Relaxed structures from a DFT study of Bi on S's site in Ge4SeS3 (P-1)

They can include metastable forms and reference structures, such as a clean host or a free molecule. Learned potentials proposed many of the starting structures, and made any amorphous part.

A periodic cell (BiGe72S53Se18, charge +1), relaxed in r2SCAN+rVV10:
144
Lattice="6.8548 8.5378 -10.6638 6.9353 8.5062 10.6651 10.3842 -8.4173 -10.6642" pbc="T T T"
Ge 14.556 1.177 -17.379
Ge 14.028 -1.049 -14.805
Ge 16.536 2.16 -14.696
Ge 13.069 4.777 -14.632
Ge 18.901 4.821 -14.609
Se 13.226 2.229 -14.445
Bi 16.696 -0.564 -14.259
Se 19.049 2.322 -14.35
S 15.433 5.176 -14.323
S 21.256 5.174 -14.3
S 13.807 -0.587 -12.392
S 11.489 -3.43 -12.263
S 10.317 2.219 -12.26
S 16.068 2.309 -12.311
S 12.593 5.052 -12.257
S 18.348 5.128 -12.246
Ge 11.415 -1.016 -11.995
Ge 13.699 1.825 -11.988
Ge 10.207 4.64 -11.957
Ge 15.958 4.728 -11.969
Ge 12.53 7.473 -11.892
Ge 18.293 7.539 -11.903
Ge 10.485 -7.331 -9.408
Ge 12.843 -4.525 -9.367
Ge 9.316 -1.661 -9.437
Ge 15.1 -1.628 -9.417
Ge 11.645 1.145 -9.372
Ge 17.392 1.17 -9.368
Ge 8.149 3.947 -9.411
Ge 13.893 4.01 -9.431
Ge 19.679 4.03 -9.437
Ge 10.488 6.788 -9.355
Ge 16.214 6.831 -9.374
Ge 22.004 6.859 -9.38
S 10.452 -4.913 -9.112
S 12.742 -2.088 -9.103
S 9.257 0.749 -9.079
S 15.021 0.769 -9.081
S 11.522 3.565 -9.077
S 17.298 3.578 -9.098
S 8.086 6.378 -9.123
S 13.829 6.422 -9.074
S 19.617 6.444 -9.109
S 16.124 9.25 -9.061
S 21.901 9.28 -9.079
S 10.352 9.209 -9.048
S 7.59 -4.958 -7
Se 9.82 -2.071 -6.957
S 6.405 0.688 -6.986
S 12.164 0.718 -7.008
S 5.223 6.331 -7.02
S 10.97 6.372 -6.99
S 16.743 6.391 -7.022
Se 8.61 3.587 -6.91
Se 14.383 3.612 -6.941
Se 7.434 9.202 -6.908
Se 13.214 9.257 -6.914
Se 18.984 9.277 -6.934
Ge 7.611 6.656 -6.783
Ge 9.969 -4.603 -6.732
Ge 6.561 -1.712 -6.685
Ge 12.318 -1.679 -6.719
Ge 8.775 1.052 -6.703
Ge 14.527 1.09 -6.696
Ge 5.348 3.927 -6.708
Ge 11.119 3.971 -6.707
Ge 16.886 3.996 -6.717
Ge 13.346 6.73 -6.699
Ge 19.12 6.745 -6.732
Ge 9.952 9.612 -6.683
Ge 15.73 9.627 -6.682
Ge 10.83 1.903 -3.958
Ge 18.825 4.609 -3.964
Ge 13.061 4.653 -3.962
Ge 15.393 7.566 -3.954
Ge 17.639 10.332 -3.967
Ge 8.444 -0.972 -3.945
Ge 14.242 -0.974 -3.939
Ge 5.042 1.865 -3.945
Ge 16.582 1.905 -3.943
Ge 11.857 10.326 -3.934
Ge 14.251 13.212 -3.945
Ge 7.258 4.677 -3.792
Ge 9.56 7.554 -3.759
Se 5.207 -0.664 -3.719
Se 10.962 -0.611 -3.731
S 13.199 2.257 -3.66
Se 3.99 4.9 -3.706
Se 15.559 5.04 -3.733
Se 9.746 5.059 -3.694
S 17.755 7.931 -3.663
Se 14.375 10.682 -3.724
S 18.954 2.231 -3.647
S 7.407 2.257 -3.643
S 11.947 7.925 -3.647
S 16.626 13.568 -3.649
S 2.293 -0.672 -1.575
S 8.05 -0.602 -1.574
S 13.818 -0.573 -1.578
S 4.545 2.163 -1.563
S 10.325 2.224 -1.582
S 16.095 2.237 -1.578
S 12.641 5.068 -1.587
S 14.912 7.878 -1.588
S 11.472 10.732 -1.555
S 13.763 13.533 -1.573
S 6.914 4.923 -1.424
S 9.258 7.847 -1.404
Ge 2.159 1.742 -1.286
Ge 7.937 1.812 -1.269
Ge 13.709 1.844 -1.296
Ge 12.529 7.484 -1.276
Ge 11.378 13.157 -1.277
Ge 4.474 4.562 -1.187
Ge 10.289 4.617 -1.198
Ge 16.045 4.652 -1.242
Ge 9.113 10.321 -1.178
Ge 14.876 10.293 -1.239
Ge 13.712 15.941 -1.224
Ge 6.973 7.277 -0.893
Ge 11.645 1.148 1.244
Ge 5.88 1.108 1.266
Ge 13.998 3.971 1.311
Ge 10.558 6.773 1.291
Ge 12.827 9.609 1.319
Ge 8.255 3.874 1.352
S 5.848 3.524 1.618
S 11.608 3.565 1.609
S 8.173 6.311 1.626
S 13.886 6.391 1.602
S 10.442 9.191 1.615
S 12.704 12.029 1.598
S 7.553 9.159 3.633
S 2.96 3.475 3.665
S 8.748 3.497 3.707
Se 5.202 6.373 3.71
Se 9.776 12.051 3.721
Se 10.988 6.393 3.778
Ge 5.333 3.839 3.974
Ge 11.129 3.859 3.984
Ge 7.697 6.771 3.985
Ge 9.927 9.525 3.966
Ge 9.636 7.433 6.719
Se 6.36 7.806 6.95

A periodic cell (BiGe72S53Se18, atomic moments summing to 0.7 μB), relaxed in r2SCAN+rVV10:
144
Lattice="6.8548 8.5378 -10.6638 6.9353 8.5062 10.6651 10.3842 -8.4173 -10.6642" pbc="T T T"
Se 17.819 0.82 -17.625
Ge 14.555 1.18 -17.38
Ge 13.984 -1.01 -14.713
Ge 16.514 2.158 -14.665
Ge 13.069 4.768 -14.625
Ge 18.887 4.822 -14.606
Bi 16.702 -0.581 -14.467
Se 14.337 -3.5 -14.375
Se 13.229 2.223 -14.427
Se 19.037 2.333 -14.374
S 15.423 5.183 -14.306
S 21.245 5.179 -14.302
S 13.726 -0.587 -12.323
S 16.06 2.322 -12.287
S 12.586 5.06 -12.25
S 11.454 -3.409 -12.241
S 10.308 2.237 -12.243
S 18.343 5.137 -12.245
Ge 11.351 -0.98 -11.959
Ge 13.69 1.838 -11.955
Ge 10.203 4.655 -11.95
Ge 15.946 4.733 -11.949
Ge 12.527 7.479 -11.884
Ge 18.288 7.543 -11.898
Ge 10.472 -7.311 -9.449
Ge 12.817 -4.504 -9.369
Ge 9.305 -1.666 -9.415
Ge 15.091 -1.626 -9.431
Ge 11.63 1.154 -9.362
Ge 17.397 1.167 -9.375
Ge 8.14 3.961 -9.415
Ge 13.895 4.02 -9.422
Ge 19.667 4.042 -9.431
Ge 10.471 6.798 -9.362
Ge 16.222 6.831 -9.364
Ge 21.991 6.87 -9.395
S 10.428 -4.898 -9.1
S 12.718 -2.077 -9.09
S 9.244 0.751 -9.066
S 15.017 0.781 -9.079
S 11.523 3.576 -9.075
S 17.294 3.59 -9.09
S 8.075 6.386 -9.12
S 13.832 6.436 -9.068
S 19.609 6.459 -9.096
S 10.357 9.221 -9.069
S 16.114 9.253 -9.06
S 21.889 9.293 -9.087
S 7.573 -4.954 -6.994
S 6.394 0.696 -6.984
S 12.158 0.731 -7.005
S 5.203 6.345 -7.043
S 10.965 6.382 -6.998
S 16.739 6.407 -7.007
Se 9.796 -2.058 -6.929
Se 8.602 3.601 -6.915
Se 14.378 3.614 -6.935
Se 20.149 3.644 -6.939
Se 13.208 9.263 -6.918
Se 18.98 9.288 -6.929
Ge 7.58 6.701 -6.762
Ge 9.95 -4.594 -6.708
Ge 6.542 -1.707 -6.684
Ge 12.302 -1.671 -6.714
Ge 8.764 1.067 -6.694
Ge 14.526 1.092 -6.7
Ge 5.338 3.945 -6.714
Ge 11.112 3.982 -6.704
Ge 16.884 4.009 -6.718
Ge 13.339 6.737 -6.696
Ge 19.119 6.759 -6.709
Ge 9.944 9.625 -6.703
Ge 15.72 9.643 -6.687
Ge 17.637 10.342 -3.952
Ge 8.424 -0.968 -3.927
Ge 14.231 -0.969 -3.938
Ge 5.051 1.858 -3.94
Ge 10.812 1.913 -3.949
Ge 16.577 1.919 -3.948
Ge 18.797 4.637 -3.937
Ge 13.033 4.671 -3.938
Ge 15.362 7.594 -3.934
Ge 11.881 10.316 -3.927
Ge 14.243 13.23 -3.947
Ge 7.245 4.655 -3.845
Ge 9.607 7.58 -3.842
Se 5.189 -0.669 -3.709
Se 10.945 -0.603 -3.722
Se 16.732 -0.595 -3.712
S 13.181 2.27 -3.651
Se 9.74 5.065 -3.708
Se 15.528 5.065 -3.719
Se 14.39 10.707 -3.71
S 7.413 2.224 -3.633
S 18.942 2.251 -3.64
S 12.015 7.92 -3.632
S 17.725 7.947 -3.648
S 16.613 13.583 -3.642
S 2.278 -0.655 -1.566
S 8.042 -0.604 -1.554
S 13.81 -0.56 -1.576
S 4.538 2.172 -1.569
S 10.307 2.234 -1.58
S 16.076 2.244 -1.584
S 12.622 5.082 -1.569
S 14.914 7.889 -1.56
S 11.468 10.736 -1.558
S 13.753 13.542 -1.576
S 6.894 4.952 -1.469
S 9.237 7.861 -1.468
Ge 2.153 1.761 -1.282
Ge 7.918 1.816 -1.273
Ge 13.69 1.857 -1.289
Ge 12.526 7.506 -1.272
Ge 11.367 13.159 -1.281
Ge 4.475 4.583 -1.211
Ge 10.259 4.638 -1.218
Ge 16.022 4.66 -1.236
Ge 9.099 10.312 -1.211
Ge 14.868 10.305 -1.22
Ge 13.699 15.952 -1.22
Ge 6.899 7.352 -1.107
Ge 5.877 1.124 1.26
Ge 11.631 1.161 1.254
Ge 8.229 3.914 1.342
Ge 13.978 3.983 1.319
Ge 10.504 6.784 1.286
Ge 12.805 9.617 1.322
S 5.828 3.538 1.616
S 11.591 3.577 1.617
S 8.135 6.333 1.634
S 13.867 6.401 1.608
S 10.422 9.209 1.62
S 12.696 12.038 1.592
S 7.546 9.171 3.646
S 2.946 3.489 3.66
S 8.731 3.509 3.702
Se 5.186 6.38 3.716
Se 10.967 6.404 3.773
Ge 5.316 3.852 3.973
Ge 11.106 3.874 3.99
Ge 7.685 6.776 3.986
Ge 9.916 9.536 3.976
Ge 9.619 7.447 6.729

A periodic cell (BiGe32S23Se8, charge +3), relaxed in HSE06:
64
Lattice="2.3529 -11.3034 -0.0003 -11.5463 -0.0593 -0.0006 -3.515 2.8268 -10.6645" pbc="T T T"
Ge -12.531 -7.407 -9.422
Ge -6.856 -7.334 -9.41
Ge -8.016 -1.816 -9.393
Ge -2.212 -1.805 -9.425
Ge -5.618 0.938 -9.364
Ge -11.379 0.996 -9.403
Ge -10.305 -4.625 -9.33
Ge -4.57 -4.59 -9.343
S -13.779 0.567 -9.173
S -9.185 -7.855 -9.125
S -3.353 -7.898 -9.118
S -10.39 -2.216 -9.057
S -4.612 -2.197 -9.111
S -8.026 0.613 -9.107
S -12.699 -5.031 -9.029
S -6.953 -4.948 -9.048
Se -6.34 -7.778 -6.974
Se -0.559 -7.818 -6.964
S -9.79 -5.035 -6.999
S -4.023 -4.992 -7.024
S -10.909 0.62 -7.044
S -5.073 0.635 -7.042
Se -7.511 -2.1 -6.906
Se -1.744 -2.106 -6.912
Ge -8.558 0.987 -6.807
Ge -2.689 0.953 -6.832
Ge -9.603 -7.424 -6.734
Ge -3.85 -7.369 -6.748
Ge -7.43 -4.635 -6.675
Ge -1.654 -4.626 -6.692
Ge -10.769 -1.78 -6.715
Ge -4.99 -1.764 -6.731
Ge -4.926 -9.304 -4.194
Ge -2.122 -6.396 -4.079
Ge -11.125 -3.909 -3.987
Ge -5.351 -3.772 -4.024
Ge -8.888 -1.138 -3.978
Ge -7.807 -6.769 -3.946
Ge -2.908 -1.116 -3.865
Ge -9.942 -9.628 -3.829
Se -11.165 -6.48 -3.766
Se -5.289 -6.313 -3.762
Se -6.218 -0.381 -3.802
S -8.761 -3.499 -3.705
S -2.929 -3.524 -3.709
Se -11.967 -0.826 -3.693
S -7.585 -9.18 -3.547
Bi -2.138 -9.405 -3.404
S -4.525 -9.075 -1.765
S -2.4 -6.354 -1.695
S -5.83 -3.458 -1.669
S -8.194 -6.298 -1.617
S 0.005 -3.579 -1.602
S -9.125 -0.769 -1.58
S 1.242 -9.166 -1.474
S -3.299 -0.91 -1.477
Ge -4.753 -6.685 -1.283
Ge -8.237 -3.878 -1.339
Ge -2.393 -3.922 -1.313
Ge -5.774 -1.084 -1.252
Ge -6.899 -9.703 -1.171
Ge 0.998 -6.701 -1.246
Ge -11.498 -1.243 -1.155
Ge -0.907 -9.904 -0.726

A periodic cell (BiGe32S23Se8, charge +2, net moment 1 μB), relaxed in HSE06:
64
Lattice="2.3529 -11.3034 -0.0003 -11.5463 -0.0593 -0.0006 -3.515 2.8268 -10.6645" pbc="T T T"
Ge -8.053 -1.8 -9.455
Ge -12.564 -7.448 -9.398
Ge -6.855 -7.375 -9.419
Ge -10.301 -4.648 -9.354
Ge -4.57 -4.586 -9.365
Ge -2.252 -1.789 -9.424
Ge -11.422 0.995 -9.39
Ge -5.665 0.982 -9.389
S -13.832 0.578 -9.164
S -9.184 -7.877 -9.072
S -3.385 -7.872 -9.11
S -6.934 -4.988 -9.064
S -10.418 -2.234 -9.082
S -4.643 -2.195 -9.108
S -8.073 0.628 -9.148
S -12.681 -5.063 -9.002
Se -6.327 -7.812 -6.985
S -9.769 -5.066 -7.014
S -4.025 -5.003 -7.047
Se -7.55 -2.138 -6.959
S -10.942 0.6 -7.044
S -5.132 0.627 -7.048
Se -0.556 -7.844 -6.907
Se -1.778 -2.121 -6.912
Ge -3.84 -7.391 -6.75
Ge -8.566 0.947 -6.802
Ge -2.736 0.918 -6.823
Ge -9.586 -7.451 -6.694
Ge -7.414 -4.656 -6.685
Ge -1.684 -4.637 -6.671
Ge -10.799 -1.794 -6.723
Ge -5.04 -1.772 -6.727
Ge -4.507 -9.622 -4.208
Ge -7.738 -6.766 -3.962
Ge -1.892 -6.463 -3.974
Ge -11.061 -3.845 -3.966
Ge -5.368 -3.806 -3.984
Ge -8.844 -1.171 -4.008
Ge -9.992 -9.537 -3.776
Se -5.219 -6.349 -3.792
Ge -3.05 -1.023 -3.835
Se -6.364 -0.757 -3.768
Bi -1.802 -9.241 -3.669
Se -10.978 -6.357 -3.734
S -8.715 -3.536 -3.664
S -2.986 -3.418 -3.685
Se -12.127 -0.727 -3.701
S -7.62 -9.164 -3.636
S -4.518 -9.159 -1.8
S -2.361 -6.211 -1.659
S -8.111 -6.324 -1.599
S -5.806 -3.513 -1.613
S -0.027 -3.48 -1.603
S -9.214 -0.705 -1.622
S -3.428 -0.733 -1.481
S 1.244 -9.103 -1.421
Ge -6.914 -9.625 -1.32
Ge -4.71 -6.751 -1.341
Ge -8.193 -3.906 -1.303
Ge -2.439 -3.802 -1.307
Ge -10.46 -6.711 -1.21
Ge -11.56 -1.153 -1.196
Ge -5.856 -1.106 -1.23
Ge -1.007 -9.679 -0.868

A periodic cell (BiGe32S23Se8, charge +1), relaxed in HSE06:
64
Lattice="2.3529 -11.3034 -0.0003 -11.5463 -0.0593 -0.0006 -3.515 2.8268 -10.6645" pbc="T T T"
Ge -8.046 -1.796 -9.456
Ge -12.555 -7.439 -9.403
Ge -6.85 -7.394 -9.416
Ge -10.292 -4.642 -9.366
Ge -4.551 -4.596 -9.365
Ge -2.262 -1.759 -9.435
Ge -11.449 1.012 -9.39
Ge -5.655 0.98 -9.374
S -9.192 -7.866 -9.072
S -3.374 -7.88 -9.084
S -12.681 -5.035 -9.078
S -6.924 -5.006 -9.07
S -10.412 -2.224 -9.092
S -4.641 -2.195 -9.102
S -13.856 0.609 -9.144
S -8.067 0.625 -9.133
S -10.95 0.615 -7.052
Se -6.316 -7.817 -6.975
S -9.768 -5.057 -7.007
S -3.991 -5.006 -7.046
Se -7.543 -2.151 -6.959
S -5.136 0.615 -7.027
Se -0.561 -7.808 -6.899
Se -1.78 -2.1 -6.946
Ge -8.57 0.947 -6.786
Ge -2.742 0.948 -6.797
Ge -9.593 -7.439 -6.688
Ge -3.825 -7.387 -6.724
Ge -7.405 -4.669 -6.697
Ge -1.616 -4.627 -6.719
Ge -10.809 -1.779 -6.735
Ge -5.029 -1.788 -6.724
Ge -4.435 -9.674 -4.202
Ge -7.731 -6.773 -3.951
Ge -1.94 -6.425 -3.998
Ge -11.062 -3.887 -3.961
Ge -5.357 -3.834 -3.974
Ge -8.841 -1.194 -3.992
Ge -10.019 -9.544 -3.759
Se -5.198 -6.381 -3.794
Ge -3.115 -1.014 -3.836
Se -10.958 -6.375 -3.704
S -3.003 -3.411 -3.654
Se -6.363 -0.809 -3.744
Se -12.162 -0.727 -3.712
S -7.634 -9.17 -3.642
Bi -1.789 -9.142 -3.569
S -8.712 -3.555 -3.645
S -4.519 -9.177 -1.794
S -8.091 -6.341 -1.589
S -2.354 -6.23 -1.63
S -5.801 -3.54 -1.594
S -0.048 -3.467 -1.602
S -9.238 -0.706 -1.62
S -3.431 -0.757 -1.462
S 1.245 -9.134 -1.413
Ge -6.922 -9.624 -1.329
Ge -4.695 -6.764 -1.339
Ge -8.185 -3.926 -1.29
Ge -2.458 -3.83 -1.3
Ge -10.447 -6.732 -1.206
Ge -11.6 -1.146 -1.227
Ge -5.854 -1.132 -1.211
Ge -1.012 -9.724 -0.865

A periodic cell (BiGe32S23Se8, net moment 1 μB), relaxed in HSE06:
64
Lattice="2.3529 -11.3034 -0.0003 -11.5463 -0.0593 -0.0006 -3.515 2.8268 -10.6645" pbc="T T T"
Ge -6.841 -7.417 -9.436
Ge -1.067 -7.387 -9.444
Ge -10.297 -4.64 -9.38
Ge -4.524 -4.615 -9.385
Ge -8.039 -1.79 -9.438
Ge -2.263 -1.752 -9.429
Ge -11.464 1.008 -9.384
Ge -5.676 1.011 -9.387
S -9.199 -7.875 -9.079
S -3.417 -7.871 -9.066
S -12.683 -5.031 -9.098
S -6.904 -5.017 -9.08
S -10.407 -2.225 -9.082
S -4.633 -2.199 -9.094
S -13.859 0.607 -9.122
S -8.075 0.622 -9.103
Se -6.323 -7.815 -6.966
Se -0.562 -7.774 -6.953
S -9.755 -5.052 -7.026
S -3.977 -5.019 -7.043
S -10.943 0.61 -7.04
S -5.147 0.618 -7.038
Se -7.534 -2.156 -6.948
Se -1.775 -2.105 -6.94
Ge -2.774 0.987 -6.756
Ge -9.6 -7.44 -6.709
Ge -3.818 -7.406 -6.713
Ge -7.391 -4.677 -6.714
Ge -1.608 -4.639 -6.722
Ge -10.809 -1.78 -6.72
Ge -5.018 -1.777 -6.724
Ge -8.565 0.957 -6.744
Ge -4.449 -9.612 -4.069
Ge -7.685 -6.796 -3.952
Ge -1.902 -6.464 -3.991
Ge -5.318 -3.859 -3.952
Ge -11.061 -3.89 -3.946
Ge -8.868 -1.173 -3.948
Ge -3.131 -1.068 -3.866
Ge -9.981 -9.515 -3.844
Bi -1.726 -9.196 -3.823
Se -5.159 -6.398 -3.762
Se -10.922 -6.372 -3.715
Se -6.398 -0.785 -3.732
Se -12.183 -0.722 -3.717
S -7.581 -9.182 -3.636
S -8.714 -3.54 -3.63
S -2.974 -3.464 -3.611
S -4.627 -9.194 -1.674
S -8.062 -6.35 -1.589
S -2.307 -6.281 -1.614
S -5.798 -3.537 -1.586
S -0.041 -3.47 -1.591
S -9.273 -0.699 -1.592
S 1.216 -9.141 -1.476
S -3.466 -0.725 -1.492
Ge -6.997 -9.588 -1.299
Ge -4.667 -6.774 -1.293
Ge -8.174 -3.935 -1.284
Ge -2.434 -3.882 -1.268
Ge -10.425 -6.759 -1.22
Ge -11.631 -1.137 -1.236
Ge -5.863 -1.12 -1.229
Ge -1.114 -9.636 -1.12

A periodic cell (BiGe32S23Se8, charge -1), relaxed in HSE06:
64
Lattice="2.3529 -11.3034 -0.0003 -11.5463 -0.0593 -0.0006 -3.515 2.8268 -10.6645" pbc="T T T"
Ge -1.096 -7.385 -9.493
Ge -6.83 -7.459 -9.436
Ge -10.304 -4.633 -9.398
Ge -4.496 -4.629 -9.405
Ge -8.028 -1.792 -9.421
Ge -2.27 -1.716 -9.432
Ge -11.499 1.001 -9.387
Ge -5.677 1.015 -9.397
S -9.206 -7.886 -9.09
S -3.439 -7.873 -9.062
S -12.684 -5.019 -9.116
S -6.875 -5.044 -9.095
S -10.399 -2.223 -9.084
S -4.634 -2.192 -9.085
S -13.867 0.62 -9.097
S -8.07 0.609 -9.081
S -9.738 -5.044 -7.051
Se -0.577 -7.715 -7.013
S -3.962 -5.031 -7.039
S -10.929 0.602 -7.043
S -5.171 0.619 -7.042
Se -6.321 -7.822 -6.942
Se -7.523 -2.171 -6.936
Se -1.772 -2.103 -6.947
Ge -9.62 -7.437 -6.738
Ge -3.805 -7.421 -6.703
Ge -7.376 -4.693 -6.736
Ge -1.599 -4.637 -6.724
Ge -10.813 -1.78 -6.719
Ge -5.005 -1.767 -6.727
Ge -8.556 0.953 -6.711
Ge -2.83 1.064 -6.639
Ge -4.409 -9.579 -3.98
Ge -7.653 -6.816 -3.964
Ge -1.889 -6.51 -3.99
Ge -9.968 -9.5 -3.882
Bi -1.688 -9.237 -3.937
Ge -11.067 -3.894 -3.94
Ge -5.302 -3.875 -3.941
Ge -8.876 -1.156 -3.922
Ge -3.151 -1.08 -3.854
Se -10.909 -6.372 -3.729
Se -5.132 -6.412 -3.742
Se -6.415 -0.777 -3.712
Se -12.198 -0.717 -3.725
S -7.551 -9.195 -3.641
S -8.721 -3.53 -3.62
S -2.967 -3.481 -3.593
S -4.655 -9.193 -1.591
S -8.043 -6.356 -1.599
S -2.281 -6.295 -1.605
S -5.795 -3.547 -1.582
S -0.044 -3.467 -1.588
S -9.292 -0.687 -1.576
S 1.199 -9.143 -1.511
S -3.488 -0.71 -1.49
Ge -7.032 -9.559 -1.295
Ge -4.646 -6.777 -1.263
Ge -8.17 -3.945 -1.283
Ge -2.425 -3.898 -1.256
Ge -1.199 -9.568 -1.224
Ge -10.41 -6.783 -1.233
Ge -11.653 -1.126 -1.243
Ge -5.859 -1.128 -1.223

A periodic cell (BiGe32S23Se8, charge +3), relaxed in DD-RSH-CAM:
64
Lattice="2.3529 -11.3034 -0.0003 -11.5463 -0.0593 -0.0006 -3.515 2.8268 -10.6645" pbc="T T T"
Ge -12.54 -7.411 -9.442
Ge -6.857 -7.324 -9.431
Ge -4.572 -4.59 -9.354
Ge -13.757 -1.864 -9.436
Ge -8.016 -1.805 -9.411
Ge -5.604 0.938 -9.365
Ge -11.369 0.988 -9.405
Ge -10.313 -4.628 -9.339
S -13.773 0.568 -9.176
S -9.18 -7.861 -9.131
S -3.356 -7.901 -9.118
S -6.955 -4.939 -9.057
S -10.387 -2.217 -9.057
S -4.613 -2.194 -9.117
S -8.015 0.626 -9.108
S -12.706 -5.037 -9.033
Se -6.334 -7.788 -6.993
Se -0.55 -7.816 -6.977
S -9.785 -5.036 -7.004
S -4.02 -4.993 -7.03
S -10.897 0.616 -7.037
S -5.063 0.634 -7.036
Se -7.51 -2.111 -6.92
Se -1.739 -2.101 -6.913
Ge -8.543 0.982 -6.798
Ge -2.678 0.95 -6.823
Ge -9.59 -7.427 -6.73
Ge -3.844 -7.37 -6.745
Ge -7.421 -4.645 -6.667
Ge -1.653 -4.627 -6.687
Ge -10.761 -1.784 -6.706
Ge -4.986 -1.769 -6.727
Ge -4.923 -9.322 -4.182
Ge -2.133 -6.402 -4.071
Ge -11.127 -3.904 -3.99
Ge -5.357 -3.768 -4.026
Ge -8.888 -1.143 -3.981
Ge -7.813 -6.771 -3.939
Ge -2.92 -1.115 -3.879
Ge -9.95 -9.619 -3.836
Se -11.168 -6.473 -3.763
Se -5.296 -6.31 -3.754
Se -6.248 -0.407 -3.803
S -8.762 -3.505 -3.702
S -2.935 -3.523 -3.706
Se -11.975 -0.817 -3.685
S -7.592 -9.177 -3.538
Bi -2.092 -9.386 -3.429
S -4.531 -9.075 -1.742
S -2.411 -6.342 -1.68
S -5.827 -3.46 -1.661
S -8.202 -6.295 -1.609
S 0.008 -3.59 -1.593
S -9.128 -0.766 -1.576
S 1.235 -9.169 -1.473
S -3.309 -0.895 -1.486
Ge -4.765 -6.689 -1.265
Ge -8.236 -3.872 -1.332
Ge -2.396 -3.912 -1.307
Ge -5.78 -1.082 -1.259
Ge 0.992 -6.706 -1.24
Ge -6.892 -9.701 -1.15
Ge -11.493 -1.252 -1.144
Ge -0.926 -9.884 -0.736

A periodic cell (BiGe32S23Se8, charge +2, net moment 1 μB), relaxed in DD-RSH-CAM:
64
Lattice="2.3529 -11.3034 -0.0003 -11.5463 -0.0593 -0.0006 -3.515 2.8268 -10.6645" pbc="T T T"
Ge -8.056 -1.8 -9.468
Ge -12.565 -7.448 -9.413
Ge -6.855 -7.373 -9.43
Ge -10.3 -4.651 -9.363
Ge -4.569 -4.586 -9.373
Ge -2.254 -1.788 -9.435
Ge -11.42 0.992 -9.396
Ge -5.661 0.978 -9.395
S -13.833 0.58 -9.17
S -8.072 0.629 -9.153
S -9.183 -7.879 -9.073
S -3.384 -7.875 -9.111
S -6.934 -4.986 -9.066
S -10.42 -2.236 -9.084
S -4.646 -2.194 -9.111
S -12.682 -5.061 -9.01
S -4.023 -5.005 -7.05
Se -6.327 -7.811 -6.989
S -9.767 -5.068 -7.015
Se -7.551 -2.136 -6.963
S -10.939 0.6 -7.042
S -5.129 0.627 -7.047
Se -0.557 -7.837 -6.916
Se -1.781 -2.116 -6.914
Ge -8.561 0.945 -6.799
Ge -2.733 0.921 -6.821
Ge -9.585 -7.453 -6.688
Ge -3.835 -7.394 -6.745
Ge -7.412 -4.657 -6.68
Ge -1.681 -4.636 -6.67
Ge -10.799 -1.795 -6.718
Ge -5.038 -1.772 -6.721
Ge -4.51 -9.614 -4.204
Ge -7.742 -6.766 -3.965
Ge -1.906 -6.454 -3.984
Ge -11.061 -3.849 -3.968
Ge -5.37 -3.804 -3.986
Ge -8.843 -1.169 -4.013
Ge -9.992 -9.534 -3.777
Se -5.22 -6.35 -3.791
Ge -3.052 -1.026 -3.839
Se -6.36 -0.755 -3.766
Bi -1.786 -9.242 -3.673
Se -10.982 -6.361 -3.732
S -8.716 -3.536 -3.665
S -2.987 -3.423 -3.685
Se -12.125 -0.729 -3.701
S -7.618 -9.162 -3.631
S -4.529 -9.16 -1.787
S -2.362 -6.215 -1.655
S -8.111 -6.322 -1.596
S -5.805 -3.514 -1.608
S -0.027 -3.484 -1.599
S -9.211 -0.706 -1.619
S -3.424 -0.737 -1.478
S 1.243 -9.102 -1.417
Ge -6.917 -9.625 -1.308
Ge -4.711 -6.751 -1.33
Ge -8.194 -3.904 -1.297
Ge -2.444 -3.806 -1.301
Ge -10.462 -6.711 -1.201
Ge -11.558 -1.155 -1.186
Ge -5.852 -1.104 -1.22
Ge -1.014 -9.675 -0.862

A periodic cell (BiGe32S23Se8, charge +1), relaxed in DD-RSH-CAM:
64
Lattice="2.3529 -11.3034 -0.0003 -11.5463 -0.0593 -0.0006 -3.515 2.8268 -10.6645" pbc="T T T"
Ge -8.048 -1.796 -9.469
Ge -12.555 -7.438 -9.418
Ge -6.85 -7.392 -9.427
Ge -10.291 -4.645 -9.372
Ge -4.551 -4.597 -9.372
Ge -2.264 -1.758 -9.447
Ge -11.448 1.01 -9.396
Ge -5.65 0.976 -9.38
S -13.858 0.611 -9.15
S -9.191 -7.867 -9.073
S -3.373 -7.882 -9.086
S -12.683 -5.033 -9.084
S -6.925 -5.003 -9.074
S -10.415 -2.225 -9.096
S -4.644 -2.195 -9.108
S -8.067 0.627 -9.139
S -10.948 0.615 -7.051
Se -6.316 -7.816 -6.979
S -9.768 -5.059 -7.006
S -3.99 -5.007 -7.048
Se -7.545 -2.149 -6.962
S -5.135 0.615 -7.026
Se -0.563 -7.803 -6.906
Se -1.784 -2.098 -6.948
Ge -8.566 0.945 -6.784
Ge -2.74 0.948 -6.793
Ge -9.592 -7.442 -6.681
Ge -3.82 -7.388 -6.718
Ge -7.404 -4.67 -6.693
Ge -1.613 -4.63 -6.715
Ge -10.808 -1.78 -6.731
Ge -5.026 -1.789 -6.721
Ge -4.441 -9.669 -4.199
Ge -7.734 -6.774 -3.954
Ge -1.945 -6.422 -4.001
Ge -11.064 -3.885 -3.964
Ge -5.36 -3.832 -3.976
Ge -8.841 -1.192 -3.996
Ge -10.018 -9.541 -3.763
Se -5.197 -6.382 -3.793
Ge -3.119 -1.015 -3.842
Se -10.959 -6.375 -3.701
S -3.004 -3.415 -3.652
Se -6.359 -0.808 -3.741
Se -12.161 -0.728 -3.713
S -7.63 -9.17 -3.636
Bi -1.775 -9.149 -3.58
S -8.713 -3.554 -3.646
S -4.528 -9.18 -1.782
S -8.09 -6.339 -1.587
S -2.354 -6.232 -1.627
S -5.8 -3.542 -1.588
S -0.049 -3.468 -1.598
S -9.235 -0.707 -1.617
S -3.429 -0.757 -1.461
S 1.244 -9.131 -1.411
Ge -6.925 -9.624 -1.317
Ge -4.696 -6.765 -1.329
Ge -8.186 -3.923 -1.283
Ge -2.462 -3.831 -1.292
Ge -10.448 -6.731 -1.196
Ge -11.598 -1.145 -1.219
Ge -5.851 -1.131 -1.2
Ge -1.018 -9.718 -0.854
